Calculations on near-interface oxygen vacancy in a-SiO2/a-InGaZnO4, structural model 2 (5.7 Å into the amorphous SiO2 from interface 2) with HISS (remark: one site in one model; one charge is only metastable; includes a wider rearrangement of the stack; the same calculation in HSE06 missed its lab check) yield a transition level above valence band of amorphous InGaZnO4 (+2/+1) of 5.07 eV and a transition level above valence band of amorphous InGaZnO4 (+2/0) of 3.93 eV. Calculations on nitrogen on the oxygen site with added fluorine near the interface of a-Al2O3 on a-InGaZnO4 (6.5 Å into the amorphous InGaZnO4 from interface 1) with r2SCAN (remark: one site in one model; the glass itself may hold the carrier; includes a wider rearrangement of the stack; an unsure charge correction; its depth differs with its charge; the same calculation in HSE06 missed its lab check) yield a transition level above valence band of amorphous InGaZnO4 (+6/+4) of 0.61 eV and a transition level above valence band of amorphous InGaZnO4 (+4/+2) of 0.99 eV.